With r2SCAN, we obtain for Ge on C's site next to interstitial C in C (Fd-3m) (charge +1, C1 but nearly Cs symmetry) a minimum C-C bond distance at the defect site of 1.296 Å and a total spin moment m_spin of 1 Bohr magnetons. With RPBE at r2SCAN's lattice, we obtain for a C interstitial complexed with a Ti-on-Si substitution in 4H-SiC (P6₃mc, no. 186) (4H polytype, charge state -1, point group Cs) a length of the defect's C-C bond of 1.389 Å.